Simulation summary

We ran DFT-r2SCAN on Ag2InAlSeS3 (P1) and found that its lowest zone-center optical phonon frequency (negative if imaginary) is 27.19 cm⁻¹, its one-third of the trace of the high-frequency dielectric tensor is 6.077 and its orientationally averaged refractive index in the long-wavelength limit is 2.465.
We ran DFT-HSE06 on vanadium(II) selenide (P6_3/mmc) (+2% axial strain along [0001] at fixed cross-section) (remark: not the ground state) and found that its lowest zone-center optical phonon frequency (negative if imaginary) is 151.0 cm⁻¹.
We ran DFT-r2SCAN on HfCr2N (P4/nmm) and found that its lowest zone-center optical phonon frequency (negative if imaginary) is 69.68 cm⁻¹.
We ran DFT-PBEsol on Ta5ZrC3 (P3m1) and found that its lowest zone-center optical phonon frequency (negative if imaginary) is 29.02 cm⁻¹.
When copper aluminium ditelluride (R3m) (+4.5% strain applied along the [1-100] axis) is calculated with PET-OMAD-S (machine-learned potential), the lowest zone-center optical phonon frequency (negative if imaginary) is 36.56 cm⁻¹.
When MgCd2ZnSe4 (R3m) is calculated with MACE-MPA-0 (machine-learned potential), the lowest zone-center optical phonon frequency (negative if imaginary) is 28.16 cm⁻¹.
When NiCu2 (P-3m1) (+1.5% strain applied along the [11-20] axis) is calculated with MEAM (force field), the lowest zone-center optical phonon frequency (negative if imaginary) is 101.4 cm⁻¹.
When Zr2S (P6_3/mmc) is calculated with optPBE-vdW, the lowest zone-center optical phonon frequency (negative if imaginary) is 84.28 cm⁻¹.
We ran DFT-PBEsol on Ge5Si (Imm2) and found that its lowest zone-center optical phonon frequency (negative if imaginary) is 76.83 cm⁻¹, its average lattice thermal conductivity at room temperature is 38.78 W/m·K and its orientation-averaged phonon thermal conductivity at room temperature for isotopically pure material is 43.27 W/m·K.
We ran DFT-PBEsol on LuIn2GaO6 (P-6m2) and found that its lowest zone-center optical phonon frequency (negative if imaginary) is 56.29 cm⁻¹, its one-third of the trace of the high-frequency dielectric tensor is 4.769 and its orientationally averaged refractive index in the long-wavelength limit is 2.184.
When BaPdCdGa (R3m) (+2% axial strain along [0001] at fixed cross-section) is calculated with DFT-HSE06, the lowest zone-center optical phonon frequency (negative if imaginary) is 56.55 cm⁻¹.
When Mg3GaC (Pm-3m) is calculated with SevenNet-l3i5 (machine-learned potential), the lowest zone-center optical phonon frequency (negative if imaginary) is 123.9 cm⁻¹.
When Zr2SnS5Se (P3m1) is calculated with rVV10, the lowest zone-center optical phonon frequency (negative if imaginary) is 23.57 cm⁻¹.
We ran rVV10 on MoSTe (P-6m2) and found that its lowest zone-center optical phonon frequency (negative if imaginary) is 27.22 cm⁻¹.
When Mg2Hg5S7 (R3m) (+4.5% shear strain between [0001] and [1-100]) is calculated with DFT-HSE06, the lowest zone-center optical phonon frequency (negative if imaginary) is 16.83 cm⁻¹.
When selenious anhydride (Pmc2_1) is calculated with PET-OMat-S+D3(BJ) (machine-learned potential), the lowest zone-center optical phonon frequency (negative if imaginary) is 25.01 cm⁻¹.